Formula  Symmetry  System  Method  Result
C$_7$Hf$_3$Nb$_3$Ta  Cm, No. 8  neutral Va$_{\mathrm{C}}$ center (site 7 of 7), 42-atom cell  DFT-PBEsol  density of states within about 0.4 eV of the Fermi energy 0.267 states/eV per atom
Al$_7$Co$_2$Fe$_2$  C2/m, No. 12  -  DFT-PBEsol  density of states within about 0.4 eV of the Fermi energy 0.601 states/eV per atom; near-E$_F$ spin polarization -13.85 %; Hill-averaged shear modulus G$_H$ 84.47 GPa; modulus of elasticity (Hill average) 212.1 GPa; maximum site-projected spin moment 0.933 Bohr magnetons; Poisson's ratio (Hill) 0.255